Calculated properties

Task: estimate the r2SCAN result for tetragonal AlPt5Y (space group P4/mmm).
Answer: L* 80, CIE 1976 a* coordinate -2, b* value -6 and chroma (C*_ab) 6

Task: estimate the r2SCAN result for VPt5Ge (space group P4/mmm).
Answer: density of states at the Fermi level with spin-orbit coupling 0.28 per eV per atom

Task: estimate the r2SCAN result for rhombohedral CCo2Zn (space group R3m).
Answer: E_f 0.2 eV per atom

Task: estimate the r2SCAN result for orthorhombic RhSbY2 (space group Amm2).
Answer: Im ε_inter at ħω = 3 eV 12 and Im ε_inter at ħω = 5 eV 9.8

Task: estimate the r2SCAN result for Ce4Ga2O4S5 (space group P1).
Answer: cerium 5d density of states at the Fermi energy per eV per cerium atom 0.033, cerium 4f density of states at the Fermi energy per eV per cerium atom 2.61, gallium 4s density of states at the Fermi energy per eV per gallium atom 0.058, gallium 4p density of states at the Fermi energy per eV per gallium atom 0.043, oxygen 2p density of states at the Fermi energy per eV per oxygen atom 0.029 and sulfur 3p density of states at the Fermi energy per eV per sulfur atom 0.066

Task: estimate the r2SCAN+SOC result for tetragonal Cu2GaInS4 (space group I-4).
Answer: spin-orbit split-off energy 0.052 eV, spin splitting of the valence band 0.00 meV, valence-band spin-splitting strength α_v 0.06 eV Å and spin-splitting energy ΔE (CB) 0.00 meV

Q: What does r2SCAN shifted to the HSE06 gap give for orthorhombic Cr2KO8Tb (space group P212121)?
A: The n(0) is 2.03, the high-frequency dielectric constant is 4.13, the index of refraction n for 589 nm light is 2.11, the birefringence in the long-wavelength limit is 0.037, the Δn(589 nm) is 0.040 and the reciprocal dispersive power is 17.

Task: estimate the r2SCAN result for monoclinic Mg3S2Se (space group Cc).
Answer: average electron effective mass 0.26 mₑ

Q: What does r2SCAN shifted to the HSE06 gap give for CaSn2O5 (space group Cmcm)?
A: The n(0) is 1.86, the high-frequency dielectric constant is 3.45, the index of refraction n for 589 nm light is 1.90, the birefringence in the long-wavelength limit is 0.036, the Δn(589 nm) is 0.040 and the reciprocal dispersive power is 28.

Task: estimate the r2SCAN+rVV10 result for triclinic C12H14O2 (space group P-1).
Answer: energy above the convex hull 168 meV per atom, E_coh 4.85 eV per atom and theoretical density 1.32 g/cc

Task: estimate the r2SCAN result for tetragonal AsSbSc2Zr2 (space group I4mm).
Answer: bulk modulus B_0 93 GPa

Q: What does r2SCAN give for orthorhombic CdLi2O12P4 (space group Pnma)?
A: The r2SCAN band gap without spin-orbit coupling is 5.51 eV.

Task: estimate the r2SCAN result for CeAm2O6 (space group P-3m1).
Answer: average net Bader charge per Ce atom 2.39 e, average net Bader charge per Am atom 2.36 e and average net Bader charge per O atom -1.18 e

Task: estimate the r2SCAN result for orthorhombic RuV2 (space group Cmcm).
Answer: ε_1 at 633 nm 7.3 and imaginary part of the dielectric constant at a wavelength of 633 nm 38

Task: estimate the r2SCAN result for tetragonal AlFe2Ni5 (space group I4/mmm).
Answer: logarithmic derivative of the magnetic moment with respect to volume 0.90 and bulk modulus under hydrostatic loading 193 GPa

Task: estimate the r2SCAN result for monoclinic Ga4Mg3Zn2 (space group C2/m).
Answer: Im ε_inter at ħω = 0.5 eV 38, Im ε_inter at ħω = 0.75 eV 49, Im ε_inter at ħω = 1 eV 41, Im ε_inter at ħω = 1.25 eV 36, Im ε_inter at ħω = 1.5 eV 31 and Im ε_inter at ħω = 2 eV 46